Calculated properties

Cs4CuKO2Se [P4/mmm, No. 123], neutral cesium-on-potassium antisite, cell size N_atoms = 36
functional: r2SCAN meta-GGA
mean outward shift of the defect site's first shell of neighbours: 0.160 Å
largest shift of a host atom: 0.160 Å

(11-20)-oriented C2SbSiTi4 surface [P-6m2, No. 187], slab thickness = 4.7 Å
functional: vdW-DF
density of states within about 0.2 eV of the Fermi level: 0.635 states/eV per atom

barium gold germanide (Ba2Au6Ge3) [P31m, No. 157]
functional: DFT (PBEsol)
density of states within about 0.4 eV of the Fermi level: 0.403 states/eV per atom

MnWIr6 intermetallic [P-6m2, No. 187]
functional: WC
remark: not the ground state
magnetic moment: 0.3 μB/atom

Pb3Sn2Se2Te3 [R3m], (11-20) surface, 8.8 Å film
functional: HSE06 hybrid DFT
electron affinity: 3.6 eV

Ti3Pt2NiSi3 [Imm2], (010) surface, 12.2 Å film
functional: HISS
remark: doubtful: it includes the strain energy of another functional's geometry
surface energy: 2.4 J/m2

AgBi2Se3Cl [P21/m], (010) surface, 6.1 Å film
functional: DFT (PBEsol)
surface energy: 0.5 J/m2

TiPtSe3Te [P3m1], Rh substituting for Pt, 1 in 4
functional: optB88-vdW
density of states within about 0.4 eV of the Fermi level: 0.573 states/eV per atom

GdCu2Ge2 [I4/mmm], (100) surface, 6.0 Å film
functional: DFT (PBEsol)
mean distance to the nearest neighbour: 2.506 Å
distance between the film's outermost nuclei: 4.450 Å
shortest distance between two atoms: 2.352 Å

CaRhAl5 intermetallic [P4/mmm, No. 123], zirconium-for-calcium substitution, 1 out of 4
functional: WC
density of states within about 0.4 eV of the Fermi level: 0.298 states/eV per atom

S7Se3Sn3Zr2 [Cm, No. 8], atomically thin sheet, 1 ML
functional: HISS
calculated band gap: 1.9 eV

hafnium zirconium niobium nitride (HfZr2NbN4) [P4/mmm, No. 123], titanium-for-zirconium substitution, 1 out of 8
functional: HSE06 hybrid DFT
density of states within about 0.4 eV of the Fermi level: 0.267 states/eV per atom

nickel antimonide (Ni8Sb) [I4/mmm, No. 139], (101) facet, slab thickness = 12.9 Å
functional: r2SCAN meta-GGA
remark: doubtful
work function: 4.5 eV

Hf2VSnS8 [P2/m], sheet, 1 layer
functional: r2SCAN+D3(BJ)
formation energy: -1.2 eV/atom

TaNb2Al9 [C2/m]
functional: r2SCAN meta-GGA
volume: 16 Å³/atom

cadmium indium oxide (Cd2In2O5) [R3m, No. 160], (11-20) facet, slab thickness = 3.5 Å
functional: DFT (PBEsol)
ionization potential: 5.9 eV

IrPtGe2 [P21/m], (010) surface, 7.4 Å film
functional: v2-sregTM
density of states within about 0.2 eV of the Fermi level: 0.497 states/eV per atom

Cs2HfCl4Br2 [C2/m], (001) surface, 12.2 Å film
functional: HSE06 hybrid DFT
ionization potential: 7.3 eV

chromium aluminum fluoride (CrAlF6) [R-3, No. 148], (11-20) facet, slab thickness = 5.0 Å
functional: SevenNet-0 (machine-learned potential)
surface energy: 0.8 J/m2

Ba5Zn4Ga intermetallic [P4/mmm, No. 123]
functional: HSE12s
density of states within about 0.2 eV of the Fermi level: 0.619 states/eV per atom

FeAl6 intermetallic [Cmcm, No. 63], tin-for-aluminum substitution (site 1 of 3), 1 out of 24
functional: PET-OMat-S (machine-learned potential)
substitution energy: 1.1 eV

V6RhPd intermetallic [Pm-3, No. 200], neutral carbon at an interstitial site, 32-atom supercell, elemental reference states
functional: DFT-LDA
remark: doubtful: it includes the strain energy of another functional's geometry
formation energy: 0.8 eV

strontium nickel fluoride (SrNiF4) [Cmc2_1, No. 36], (010) facet, slab thickness = 7.2 Å
functional: HSE06 hybrid DFT
remark: not the ground state
ionization potential: 7.9 eV

Cr2Se3 (chromium(III) selenide) [P-31c, No. 163]
functional: r2SCAN meta-GGA
lattice constant a: 6.333 Å
lattice constant c: 11.79 Å

GeSi5 [P2_1/m, No. 11]
functional: DFT (PBEsol)
formation energy: 0.0 eV/atom

lanthanum iron silicide (LaFe2Si) [R-3m, No. 166]
functional: DFT (PBEsol)
longitudinal speed of sound in a polycrystal: 5.174 km/s
transverse speed of sound in a polycrystal: 2.677 km/s
elastic Debye temperature: 342.0 K

cesium vanadium selenide (CsVSe2) [C2/c, No. 15], (001) facet, slab thickness = 10.6 Å
functional: r2SCAN+rVV10
largest spin moment on one atom: 1.941 μB

Hf2PtSe4Te2, bismuth-for-tellurium substitution (next to 2 Hf and 1 Pt) in a sheet, 1 out of 10
functional: r2SCAN+D3(BJ)
calculated widest gap near the Fermi level: 0.526 eV
calculated gap between filled and empty levels: 0.000 eV

tantalum molybdenum nitride (TaMo2N3) [P-31m, No. 162]
functional: r2SCAN meta-GGA
density of states within about 0.4 eV of the Fermi level: 0.421 states/eV per atom

gold gallium telluride (AuGaTe2) [I-42d, No. 122], neutral oxygen at an interstitial site, cell size N_atoms = 32
functional: HSE06 hybrid DFT
calculated widest gap near the Fermi level: 0.521 eV
calculated gap between filled and empty levels: 0.521 eV

ordered Zr0.25Ti0.75Se2 [R-3m, No. 166], atomically thin sheet, 2L
functional: r2SCAN+rVV10
work function: 5.5 eV

MnIr4 intermetallic [I4/m, No. 87], (110) facet, slab thickness = 12.7 Å
functional: HSE06 hybrid DFT
remark: not the ground state; doubtful: it includes the strain energy of another functional's geometry
surface energy: 3.3 J/m2